1. MgLaCu (space group P4/nmm): DFT-HSE06 bulk modulus K 42 GPa
2. Ti5Te (space group C2/m, no. 12): DFT-PBEsol bulk modulus K 119 GPa
3. RbSrH2F (space group P4/mmm, no. 123): PET-MAD-S 1.6 (machine-learned potential) bulk modulus K 26 GPa
4. AlSc2Hf (space group P4/mmm, no. 123): PET-MAD-S 1.6 (machine-learned potential) bulk modulus K 72 GPa
5. BaPbI (space group R-3m, no. 166): MACE-MPA-0+D3(BJ) (machine-learned potential) bulk modulus K 12 GPa
6. Ag2Zn3 (space group P-3m1): DFT-PBEsol bulk modulus K 90 GPa
7. Pb5SnS5Se (space group P3m1, no. 156): PET-MAD-S 1.6 (machine-learned potential) bulk modulus K 55 GPa
8. TaNbBi2O10 (space group Amm2, no. 38): DFT-HSE06 bulk modulus K 72 GPa